First-principles data

When a two-dimensional structure of FeOCl-type titanium nitride bromide (2 layers) is calculated with WC, the theoretical E_g^dir is 0.561 eV.

We ran PBE+D3(BJ) on InGa3Se3S [P3m1] and found that its a is 3.793 Å and its lattice parameter c is 15.93 Å.

We ran DFT-PBE on a (11-20) slab of hexagonal CoCu [P-6m2] (7.4 Å film) and found that its electron work function is 3.86 eV.

We ran DFT-r2SCAN on monoclinic caesium dihydrogen phosphate (CsH2PO4) [P21/m] and found that its mean separation ⟨d⟩ between phosphorus and its 4 closest neighbors is 1.544 Å.

We ran DFT-r2SCAN on a (10-10) slab of rhombohedral MgPb [R-3m] (9.3 Å film) (remark: doubtful) and found that its DOS at the Fermi level is 0.312 states/eV per atom.

We ran DFT (LDA) on a Ge-on-Sb substitution in a sheet of Bi2Sb2SeTe5 (1 in 4) (remark: doubtful: it includes the strain energy of another functional's geometry) and found that its substitutional energy is 0.67 eV.

When tetragonal K4IBr2Cl [I4/mmm] is calculated with PBE0 (remark: doubtful: it includes the strain energy of another functional's geometry), the mixing energy relative to K4Br3Cl and K4I3Cl in the Im-3m structure is 10.84 meV/atom.

We ran PET-OMat-S (machine-learned potential) on a (100) slab of B19 MoIr (8.9 Å film) and found that its specific surface energy is 2.33 J m-2.

When the (001) surface of W4GaS8 [F-43m] (4.9 Å film) is calculated with revPBE, the D(E) averaged from about 0.2 eV below to about 0.2 eV above E_F is 0.383 states/eV per atom.

We ran PET-OMAD-S (machine-learned potential) on B20 cobalt monogermanide [P213] and found that its atomic volume is 11.9 Å3/atom.

When a (110) slab of tetragonal palladium(IV) fluoride (PdF4) [I41md] (9.3 Å film) is calculated with DFT-r2SCAN (remark: doubtful: it includes the strain energy of another functional's geometry), the specific surface energy is 1.08 J m-2.

When a (001) slab of monoclinic Ru2Sb2TeS [P21] (12.0 Å film) is calculated with DFT-PBE, the specific surface energy is 1.41 J m-2.